[r2SCAN meta-GGA] CrB-type VB (Cmcm, no. 63): resistivity at 300 K of a square wire 8 nm wide in r2SCAN, with any correction for spin-orbit coupling = 22.2 μΩ cm, Drude lifetime of the electrons at 300 K in r2SCAN, with any correction for spin-orbit coupling = 28.2 fs, phonon-limited resistivity at 77 K by Ziman's formula in r2SCAN, with any correction for spin-orbit coupling = 0.36 μΩ cm, plasma energy in r2SCAN, with any correction for spin-orbit coupling = 4.15 eV, rise of the phonon-limited resistivity with temperature at 300 K in r2SCAN, with any correction for spin-orbit coupling = 0.494 % per K, ratio of the highest to the lowest resistivity by direction in r2SCAN, with any correction for spin-orbit coupling = 1.52